α-quartz GeO2 (space group P3121), F on O's site, net spin 1 μB at charge 0 and 0 μB at charge -1, in a metastable form at charge 0
functional: r2SCAN meta-GGA
remark: one charge is never the lowest (negative U); it has rearranged away from the named sites; the carrier moves to other atoms on the way, and a lower barrier may exist; one vibration describes it poorly; from an extrapolated curve; such barriers missed their lab check, and real ones can be far lower
hole capture barrier from Marcus theory (initial charge state -1): 0.09 eV

4H-carborundum, complex formed by a vacant carbon site and a phosphorus atom occupying a silicon lattice site, on the quasi-cubic site of C and the quasi-cubic site of Si, net spin 0 μB at charge +1 and 1 μB at charge 0, in a metastable form at charge +1
functional: DD-r2SCAN
remark: the carrier changes its orbital on the way; such barriers missed their lab check, and real ones can be far lower
Marcus barrier for electron capture in charge state +1: 0.31 eV
hole capture barrier from Marcus theory (initial charge state 0): 1.22 eV

beta-gallium sesquioxide (space group C2/m, #12), complex formed by a vacant gallium site and a hafnium atom occupying a gallium lattice site, on the Ga site with 4 O neighbours at a mean 1.84 Å and the Ga site with 4 O neighbours at a mean 1.84 Å, net spin 1 μB at charge -1 and 0 μB at charge -2, in a metastable form at charge -2
functional: DD-r2SCAN
remark: it has rearranged away from the named sites; one charge is never the lowest (negative U); the host also self-traps holes; such barriers missed their lab check, and real ones can be far lower
hole capture barrier from Marcus theory (initial charge state -2): 0.50 eV

quartz (silicon(IV) oxide) (space group P3$_{2}$21, #154), complex formed by a native oxygen interstitial and a phosphorus atom occupying a silicon lattice site, net spin 1 μB at charge 0 and 0 μB at charge -1, in a metastable form at charge 0
functional: DD-r2SCAN
remark: such barriers missed their lab check, and real ones can be far lower
Marcus barrier for electron capture in charge state 0: 1.44 eV
hole capture barrier from Marcus theory (initial charge state -1): 0.60 eV

wurtzite GaN (space group P63mc), In on Ga's site next to a vacancy of Ga, net spin 3 μB at charge 0 and 2 μB at charge -1
functional: HISS
remark: the spin is unsure; such barriers missed their lab check, and real ones can be far lower
Marcus barrier for electron capture in charge state 0: 0.84 eV
hole capture barrier from Marcus theory (initial charge state -1): 0.41 eV

corundum (aluminum(III) oxide), sodium atom occupying an aluminum lattice site, net spin 3 μB at charge +1 and 2 μB at charge 0
functional: r2SCAN meta-GGA
remark: the spin is unsure; from an extrapolated curve; such barriers missed their lab check, and real ones can be far lower
hole capture barrier from Marcus theory (initial charge state 0): 0.06 eV

diamond cubic Si (space group Fd-3m), Zn on Si's site next to Zn on Si's site, net spin 1 μB at charge -1 and 0 μB at charge -2
functional: DD-r2SCAN
remark: other motions may carry the capture; such barriers missed their lab check, and real ones can be far lower
hole capture barrier from Marcus theory (initial charge state -2): 1.61 eV

hexagonal La2O3 (space group P-3m1), Fe on La's site, net spin 7 μB at charge +2 and 6 μB at charge +1
functional: HISS
remark: such barriers missed their lab check, and real ones can be far lower
Marcus barrier for electron capture in charge state +2: 2.46 eV

monoclinic ZrO2 (space group P21/c), C on O's site, on the O site with 4 Zr neighbours at a mean 2.21 Å, net spin 1 μB at charge -1 and 0 μB at charge -2
functional: HISS
remark: one charge is never the lowest (negative U); the host also self-traps holes; such barriers missed their lab check, and real ones can be far lower
hole capture barrier from Marcus theory (initial charge state -2): 1.53 eV

zinc-blende Si$_{0.5}$Ge$_{0.5}$ (space group F-43m, #216), complex formed by the oxygen interstitial and the hydrogen interstitial, an ordered alloy, net spin 1 μB at charge 0 and 0 μB at charge -1
functional: DD-r2SCAN
remark: one charge is never the lowest (negative U); from an extrapolated curve; such barriers missed their lab check, and real ones can be far lower
Marcus barrier for electron capture in charge state 0: 0.04 eV
classical h⁺ capture barrier (CCD curve crossing, q$_{initial}$ = -1): 0.01 eV
hole capture barrier from Marcus theory (initial charge state -1): 0.00 eV

bixbyite diindium trioxide, palladium atom occupying an indium lattice site, on the In site with 6 O neighbours at a mean 2.18 Å, net spin 0 μB at charge +1 and 1 μB at charge 0
functional: HSE06 hybrid DFT
remark: from an extrapolated curve; such barriers missed their lab check, and real ones can be far lower
Marcus barrier for electron capture in charge state +1: 0.16 eV

ordered Hf$_{0.5}$Zr$_{0.5}$O$_{2}$ (space group Pc, #7), complex formed by the hydrogen interstitial and a carbon atom occupying an oxygen lattice site, on the O site with 2 Hf + 1 Zr neighbours at a mean 2.11 Å, net spin 1 μB at charge 0 and 0 μB at charge -1, in a metastable form at charge -1
functional: DD-r2SCAN
remark: one charge is never the lowest (negative U); the host also self-traps holes; such barriers missed their lab check, and real ones can be far lower
hole capture barrier from Marcus theory (initial charge state -1): 0.94 eV

cubic yttrium sesquioxide, vacant yttrium site, on the Y site with 6 O neighbours at a mean 2.28 Å, net spin 2 μB at charge +1 and 1 μB at charge 0
functional: DD-r2SCAN
remark: the carrier changes its orbital on the way; the host also self-traps holes; such barriers missed their lab check, and real ones can be far lower
hole capture barrier from Marcus theory (initial charge state 0): 0.03 eV

wurtzite AlN (space group P63mc), vacancy of Al next to a vacancy of N, net spin 0 μB at charge 0 and 1 μB at charge -1
functional: HSE06 hybrid DFT
remark: a lower electronic state was found; other motions may carry the capture; such barriers missed their lab check, and real ones can be far lower
hole capture barrier from Marcus theory (initial charge state -1): 0.21 eV

zinc-blende gallium monoarsenide, platinum interstitial, net spin 1 μB at charge +1 and 0 μB at charge 0
functional: r2SCAN meta-GGA
remark: other motions may carry the capture; from an extrapolated curve; such barriers missed their lab check, and real ones can be far lower
Marcus barrier for electron capture in charge state +1: 0.81 eV

β-trisilicon tetranitride, complex formed by a vacant nitrogen site and a carbon atom occupying a silicon lattice site, on the N site with 3 Si neighbours at a mean 1.73 Å, net spin 0 μB at charge +3 and 1 μB at charge +2
functional: DD-r2SCAN
remark: one charge is never the lowest (negative U); the carrier changes its orbital on the way; such barriers missed their lab check, and real ones can be far lower
Marcus barrier for electron capture in charge state +3: 1.31 eV
classical h⁺ capture barrier (CCD curve crossing, q$_{initial}$ = +2): 0.01 eV
hole capture barrier from Marcus theory (initial charge state +2): 0.01 eV